First-principles data

Q: What does PBEsol give for a (111)-oriented surface of Cu$_2$P [#225] (slab thickness = 9.4 Å)?
A: The work function is 4.63 eV.